Crystal; System; Theory; Remark; Result
the aqueous equilibrium [NbOF3(OH)(H2O)]⁻ ⇌ [NbOF3(OH)2]²⁻ + H⁺; -; PBE0-D3(BJ)/SMD//B3LYP-D4 with no outer waters and a literature proton hydration energy; "the same calculation in ωB97M-V/SMD missed its lab check; the method's mean absolute error on like measurements is 4.1 log units"; pKa (25 °C) 13.4
the aqueous equilibrium C2H2O4 ⇌ C2HO4⁻ + H⁺; ligand, in any protonation state: oxalate; DLPNO-CCSD(T)/CBS//B3LYP-D4 plus ωB97M-V/SMD solvation with no outer waters and a literature proton hydration energy; "the same calculation in ωB97M-V/SMD missed its lab check; the method's mean absolute error on like measurements is 3.2 log units"; pKa (25 °C) 0.4
aqueous protolytic equilibrium [Ga(C2H7O7P2)(H2O)4]²⁺ ⇄ [Ga(C2H6O7P2)(H2O)4]⁺ + H⁺; ligand, in any protonation state: 1-hydroxyethane-1,1-diphosphonate; ωB97M-V/SMD//B3LYP-D4 with 12 explicit outer waters; "this method missed its lab check; the method's mean absolute error on like measurements is 1.6 log units"; "pKa (25 °C) -2.2; ΔG°_rxn(25 °C) -12.7 kJ mol⁻¹"
dissociation of C3H7NO3 into H⁺ and C3H6NO3⁻ in aqueous solution; ligand, in any protonation state: L-serinate; ωB97M-V/SMD//B3LYP-D4 with 12 explicit outer waters plus a DLPNO-CCSD(T) correction found without them; the method's mean absolute error on like measurements is 1.0 log units; pKa (25 °C) 9.6
aqueous equilibrium [Bi(NH3)2(H2O)6]³⁺ ⇌ [Bi(NH3)2(OH)(H2O)3]²⁺ + 2 H2O + H⁺; -; ωB97M-V/SMD//B3LYP-D4 with 12 explicit outer waters plus a DLPNO-CCSD(T) correction found without them; "the same calculation in ωB97M-V/SMD missed its lab check; the method's mean absolute error on like measurements is 1.9 log units"; pKa (25 °C) 0.7
ionization equilibrium [WO(OH)2(H2O)3]⁺ ⇌ H⁺ + [WO(OH)3(H2O)2] in aqueous media; -; PBE0-D3(BJ)/SMD//B3LYP-D4 with 12 explicit outer waters; "the same calculation in ωB97M-V/SMD missed its lab check; the method's mean absolute error on like measurements is 2.2 log units"; pKa (25 °C) 1.6
the aqueous equilibrium [TaOF3(OH)(H2O)]⁻ ⇌ [TaOF3(OH)2]²⁻ + H⁺; -; PBE0-D3(BJ)/SMD//B3LYP-D4 with no outer waters and a literature proton hydration energy; "the same calculation in ωB97M-V/SMD missed its lab check; the method's mean absolute error on like measurements is 4.1 log units"; pKa (25 °C) 11.7
deprotonation of [Au(OH)(H2O)] to [Au(OH)2]⁻ and H⁺ in aqueous solution; -; ωB97M-V/SMD//B3LYP-D4 with 12 explicit outer waters plus a DLPNO-CCSD(T) correction found without them; "the same calculation in ωB97M-V/SMD missed its lab check; the method's mean absolute error on like measurements is 1.9 log units"; pKa (25 °C) 8.8
deprotonation of C3H8NO2S⁺ to C3H7NO2S and H⁺ in aqueous solution; ligand, in any protonation state: L-cysteinate; r2SCAN-D4/SMD//B3LYP-D4 with 12 explicit outer waters; the method's mean absolute error on like measurements is 2.0 log units; pKa (25 °C) 0.5
aqueous-phase deprotonation step [Cu(HSO4)(H2O)3] → [Cu(SO4)(H2O)2]⁻ + H2O + H⁺; ligand, in any protonation state: sulfate; PBE0-D3(BJ)/SMD//B3LYP-D4 with 12 explicit outer waters; "the same calculation in ωB97M-V/SMD missed its lab check; the method's mean absolute error on like measurements is 2.2 log units; a species often fell apart among outer waters"; pKa (25 °C) -0.4
H⁺ release from aqueous [GaCl2(H2O)4]⁺ with elimination of H2O to form dissolved [GaCl2(OH)(H2O)2]; -; ωB97M-V/SMD//B3LYP-D4 with 12 explicit outer waters; "this method missed its lab check; the method's mean absolute error on like measurements is 1.6 log units"; "pKa (25 °C) 2.7; ΔG°_rxn(25 °C) 15.2 kJ mol⁻¹"
[Al(C2H5NO2)(OH)(H2O)4]²⁺ = [Al(C2H4NO2)(OH)(H2O)3]⁺ + H2O + H⁺ (aqueous); ligand, in any protonation state: glycinate; ωB97M-V/C-PCM//B3LYP-D4 with no outer waters and a literature proton hydration energy; the same calculation in ωB97M-V/SMD missed its lab check; pKa (25 °C) -3.8
the aqueous equilibrium [ZrCl(OH)3(H2O)2] ⇌ [ZrCl(OH)4(H2O)]⁻ + H⁺; -; ωB97M-V/C-PCM//B3LYP-D4 with no outer waters and a literature proton hydration energy; the same calculation in ωB97M-V/SMD missed its lab check; pKa (25 °C) 5.6
H⁺ release from aqueous [Cd(HO2)(H2O)5]⁺ with elimination of H2O to form dissolved [Cd(H2O2)(OH)2(H2O)2]; ligand, in any protonation state: peroxide; LC-ωPBE-D3(BJ)/SMD//B3LYP-D4 with no outer waters and a literature proton hydration energy; "the same calculation in ωB97M-V/SMD missed its lab check; the method's mean absolute error on like measurements is 4.1 log units; a structure keeps a stray imaginary mode"; pKa (25 °C) 11.2
the aqueous equilibrium [CeF2(H2O)6]⁺ ⇌ [CeF2(OH)(H2O)3] + 2 H2O + H⁺; -; PBE0-D3(BJ)/SMD//B3LYP-D4 with 12 explicit outer waters; "the same calculation in ωB97M-V/SMD missed its lab check; the method's mean absolute error on like measurements is 2.2 log units"; pKa (25 °C) 9.6
aqueous protolytic equilibrium [Pd(OH)2(H2O)4]²⁺ ⇄ [Pd(OH)3(H2O)3]⁺ + H⁺; -; ωB97M-V/SMD//B3LYP-D4 with 12 explicit outer waters; "this method missed its lab check; the method's mean absolute error on like measurements is 1.6 log units; a structure keeps a stray imaginary mode"; "pKa (25 °C) -0.6; ΔG°_rxn(25 °C) -3.5 kJ mol⁻¹"
[Ga(C2H7NO)(H2O)4]3+ = [Ga(C2H7NO)(OH)(H2O)3]2+ + H+ (aqueous); ligand, in any protonation state: ethanolamine; r2SCAN-D4/SMD//B3LYP-D4 with 12 explicit outer waters; "the same calculation in ωB97M-V/SMD missed its lab check; the method's mean absolute error on like measurements is 2.6 log units"; pKa (25 °C) 1.6
the aqueous equilibrium [Pd(OH)4(H2O)2] ⇌ [Pd(OH)5(H2O)]⁻ + H⁺; -; PBE0-D3(BJ)/SMD//B3LYP-D4 with 12 explicit outer waters; "the same calculation in ωB97M-V/SMD missed its lab check; the method's mean absolute error on like measurements is 2.2 log units"; pKa (25 °C) 4.3
the aqueous equilibrium [Ni(OH)2(H2O)4] ⇌ [Ni(OH)3(H2O)3]⁻ + H⁺; -; ωB97M-V/SMD//B3LYP-D4 with 12 explicit outer waters; "this method missed its lab check; the method's mean absolute error on like measurements is 1.6 log units"; "pKa (25 °C) 11.0; ΔG°_rxn(25 °C) 62.7 kJ mol⁻¹"
the aqueous equilibrium C3H6NO2S⁻ ⇌ C3H5NO2S²⁻ + H⁺; ligand, in any protonation state: L-cysteinate; ωB97M-V/SMD//B3LYP-D4 with no outer waters and a literature proton hydration energy; "this method missed its lab check; the method's mean absolute error on like measurements is 3.0 log units"; "pKa (25 °C) 17.7; ΔG°_rxn(25 °C) 101.0 kJ mol⁻¹"
[Sn(NH3)(H2O)5]²⁺ = [Sn(NH3)(OH)(H2O)3]⁺ + H2O + H⁺ (aqueous); -; PBE0-D3(BJ)/SMD//B3LYP-D4 with no outer waters and a literature proton hydration energy; "the same calculation in ωB97M-V/SMD missed its lab check; the method's mean absolute error on like measurements is 4.1 log units"; pKa (25 °C) 1.7
the aqueous equilibrium [Cu(OH)3(H2O)] ⇌ [Cu(OH)4]⁻ + H⁺; -; r2SCAN-D4/SMD//B3LYP-D4 with 12 explicit outer waters; "the same calculation in ωB97M-V/SMD missed its lab check; the method's mean absolute error on like measurements is 2.6 log units"; pKa (25 °C) 3.5
aqueous protolytic equilibrium [CoF(H2O)5]²⁺ ⇄ [CoF(OH)(H2O)4]⁺ + H⁺; -; ωB97M-V/SMD//B3LYP-D4 with 12 explicit outer waters; "this method missed its lab check; the method's mean absolute error on like measurements is 1.6 log units"; "pKa (25 °C) 3.4; ΔG°_rxn(25 °C) 19.3 kJ mol⁻¹"
the aqueous equilibrium [Zn(C2H3N3)(H2O)5]²⁺ ⇌ [Zn(C2H2N3)(H2O)5]⁺ + H⁺; ligand, in any protonation state: 1,2,4-triazole; PBE0-D3(BJ)/SMD//B3LYP-D4 with no outer waters and a literature proton hydration energy; "the same calculation in ωB97M-V/SMD missed its lab check; the method's mean absolute error on like measurements is 4.1 log units"; pKa (25 °C) 8.4